{"compound": "theta-alumina", "system": "neutral oxygen-site vacancy (site 2 of 3), 60-atom simulation cell", "method": "HSE06@PBE", "computed widest DOS gap near the Fermi level E_F [eV]": 4.496, "computed energy of the lowest unoccupied state relative to the highest occupied state [eV]": 4.496, "observed": "undoped Al2O3 (θ, C2/m): band gap = 7.4 eV"}
{"compound": "CeNi2Ge2", "space_group": "I4/mmm", "system": "(100) surface, 6.1 Å film", "method": "PBEsol", "near-Fermi-level density of states (DOS, window half-width ≈ 0.2 eV) [states/eV per atom]": 1.883, "spin polarization ratio near the Fermi energy [%]": 53.26, "maximum atom-resolved spin moment [Bohr magnetons]": 0.712}
{"compound": "Hf3S2Se2Te2", "space_group": "C2/m", "system": "sheet, 2 layers", "method": "LDA", "electron work function [eV]": 5.25}
{"compound": "Ti2SSe2Te", "space_group": "P-3m1, No. 164", "system": "phosphorus atom occupying a selenium lattice site (site 1 of 2), 25% P doping", "method": "LDA", "remark": "doubtful", "near-Fermi-level density of states (DOS, window half-width ≈ 0.4 eV) [states/eV per atom]": 0.666}
{"compound": "ordered Al0.5Ga0.5Sb", "space_group": "P3m1, No. 156", "method": "PET-OMAD-S (machine-learned potential)", "bulk modulus K [GPa]": 49}
{"compound": "ordered Cd0.4Zn0.6S", "space_group": "Cm, No. 8", "system": "gallium atom occupying a cadmium lattice site (site 1 of 2), substitution level 1/6", "method": "PBE", "remark": "doubtful: the moment doesn't fit the electron count, so bands are partly filled on this k-mesh", "net spin magnetization integrated over the cell [Bohr magnetons]": 0.778, "maximum atom-resolved spin moment [Bohr magnetons]": 0.166}
{"compound": "ScCuSi", "system": "(10-10) film, about 11 Å thick (on the ordered crystal's own axes), with Mg for the outermost Sc", "method": "PBE", "electron work function [eV]": 3.63}
{"compound": "SnGe3S2Se2", "space_group": "Pm, No. 6", "system": "free-standing 2D crystal, 2-layer", "method": "rVV10", "cleavage energy [J/m^2]": 0.58}
{"compound": "half-Heusler NiMnSb", "space_group": "F-43m", "system": "Ga substituting for Sb, 1 in 8", "method": "PBEsol", "near-Fermi-level density of states (DOS, window half-width ≈ 0.4 eV) [states/eV per atom]": 0.310, "spin polarization ratio near the Fermi energy [%]": 65.76, "net spin magnetization integrated over the cell [Bohr magnetons]": 30, "maximum atom-resolved spin moment [Bohr magnetons]": 3.552}
{"compound": "monoclinic As2Se3", "space_group": "P21/c", "system": "sheet, 1 layer", "method": "r2SCAN+D3(BJ)", "E_f [eV/atom]": -0.03}
{"compound": "Ti3InO6", "space_group": "R3", "method": "PBE+rVV10L", "total magnetic moment per atom [μB per atom]": 0.30}
{"compound": "CdMgSSe (11-20)", "space_group": "P3m1, No. 156", "system": "6.3 Å thick film", "method": "r2SCAN", "electron affinity χ [eV]": 3.46}
{"compound": "Al3In3Ga2P2As6", "space_group": "Pm", "method": "PBEsol", "E_f [eV/atom]": -0.32}
{"compound": "potassium iron(II) fluoride", "space_group": "I4/mcm, No. 140", "system": "neutral potassium-site vacancy, 30-atom simulation cell", "method": "r2SCAN", "remark": "doubtful: the cells may be in different spin or electronic states, so their differences needn't come from the stated change", "near-Fermi-level density of states (DOS, window half-width ≈ 0.4 eV) [states/eV per atom]": 0.333}
{"compound": "HgCd2S2Se (11-20)", "space_group": "P3m1, No. 156", "system": "8.5 Å thick film", "method": "PET-OMat-S (machine-learned potential)", "surface energy σ [J/m^2]": 0.24}
{"compound": "ScAlO3", "space_group": "R3c", "system": "neutral O vacancy, 40-atom cell, from the pure elements", "method": "MACE-MPA-0+D3(BJ) (machine-learned potential)", "ΔE_f [eV]": 6.59}